cubic Li2S; hybrid DFT (HSE06); calculated band-gap energy: 4.33 eV
Cs2ZnBrCl3 (space group Pnma, no. 62); HSEsol; calculated band-gap energy: 5.76 eV